When (cyclopentadienyl)tris(dimethylamido)hafnium adsorbed on a full inhibitor layer of hexanethiol (bound by HexSH + OH* → C6H13S* + H2O; 4.2 per nm²), less one molecule per cell, on amorphous HfO2 with 6.7 OH per nm² (1.19 nm² cell, gas at 10 Pa) is calculated with transition-state theory on ωB97M-V//r²SCAN+rVV10 (remark: not checked against measurements; one patch of a glass that a learned potential made; the reference layer relaxed to a lower form; with estimated vibrations), the log₁₀ of the equilibrium fractional surface coverage of the undissociated molecule at 250 °C, reactions excluded is -5.8.
We ran transition-state theory on r²SCAN+rVV10 on tricarbonyl(trimethylenemethane)ruthenium adsorbed on a full inhibitor layer of (dimethylamino)trimethylsilane (bound by SiMe3(NMe2) + H* → SiC3H9* + C2H7N; 2.8 per nm²), less one molecule per cell, on amorphous SiO₂ with 4.1×10¹⁴ OH/cm² (1.45 nm² surface unit cell, gas-phase pressure of 10 Pa) (remark: not checked against measurements; one patch of a glass that a learned potential made; the slab has a lower form; with estimated vibrations) and found that its log₁₀ of the equilibrium fractional surface coverage of the undissociated molecule at 250 °C, reactions excluded is -8.1.
When MoO2Cl2 adsorbed on a full inhibitor layer of (dimethylamino)trimethylsilane (bound by SiMe3(NMe2) → SiC5H14N* + ½ H2; 2.0 per nm²) on bare W(110) (1.48 nm² cell, gas at 10 Pa) is calculated with transition-state theory on optB88-vdW//r²SCAN+rVV10 (remark: not checked against measurements; with estimated vibrations), the log₁₀ of the equilibrium fractional surface coverage of the undissociated molecule at 400 °C, reactions excluded is -2.2.
When tricarbonyl(trimethylenemethane)ruthenium adsorbed on a full inhibitor layer of benzotriazole (bound by benzotriazole + NH2* → C6H4N3* + NH3; 3.4 per nm²), less one molecule per cell, on a-Si₃N₄ with an areal density of 4.3 per nm² for NH₂ and 4.3 per nm² for NH (1.16 nm² surface unit cell, gas-phase pressure of 10 Pa) is calculated with transition-state theory on rev-vdW-DF2//r²SCAN+rVV10 (remark: not checked against measurements; one patch of a glass that a learned potential made; the slab has a lower form; with estimated vibrations), the log₁₀ of the equilibrium fractional surface coverage of the undissociated molecule at 250 °C, reactions excluded is -8.6.
We ran transition-state theory on r²SCAN+rVV10 on MoCl5 adsorbed on a full inhibitor layer of pyrrole (bound by pyrrole + OH* → C4H4N* + H2O; 2.7 per nm²), less one molecule per cell, on amorphous Al₂O₃ with 7.2×10¹⁴ OH/cm² (1.11 nm² surface unit cell, gas-phase pressure of 10 Pa) (remark: not checked against measurements; one patch of a glass that a learned potential made; the slab has a lower form; with estimated vibrations) and found that its log₁₀ of the equilibrium fractional surface coverage of the undissociated molecule at 400 °C, reactions excluded is -0.5.
When trichloro(cyclopentadienyl)hafnium adsorbed on a full inhibitor layer of aniline (bound by aniline → C6H6N* + ½ H2; 1.9 per nm²) on bare Ru(0001) (1.57 nm² cell, gas at 10 Pa) is calculated with transition-state theory on rev-vdW-DF2//r²SCAN+rVV10 (remark: not checked against measurements; with estimated vibrations), the log₁₀ of the equilibrium fractional surface coverage of the undissociated molecule at 250 °C, reactions excluded is 0.0.
When MoO2Cl2 adsorbed on a full inhibitor layer of acetylacetone (enol) (bound by Hacac → C5H7O2* + ½ H2; 3.4 per nm²) on clean (100) surface of TiN (1.78 nm² surface unit cell, gas-phase pressure of 10 Pa) is calculated with transition-state theory on r²SCAN+rVV10 (remark: not checked against measurements; the adsorbed precursor is ionized, so this holds only at about one per cell; with estimated vibrations), the log₁₀ of the equilibrium fractional surface coverage of the undissociated molecule at 400 °C, reactions excluded is -5.2.
When tricarbonyl(trimethylenemethane)ruthenium adsorbed on a full inhibitor layer of ethanol (bound by EtOH → C2H5O* + ½ H2; 4.7 per nm²) on bare Cu(111) (1.48 nm² cell, gas at 10 Pa) is calculated with transition-state theory on optB88-vdW//r²SCAN+rVV10 (remark: not checked against measurements; with estimated vibrations), the log₁₀ of the equilibrium fractional surface coverage of the undissociated molecule at 250 °C, reactions excluded is -9.8.
When FC6H4NH2 adsorbed on bare Mo(110) (1.12 nm² cell, gas at 10 Pa) is calculated with transition-state theory on optB88-vdW//r²SCAN+rVV10 (remark: not checked against measurements), the log₁₀ of the equilibrium fractional surface coverage of the undissociated molecule at 250 °C, reactions excluded is 0.0.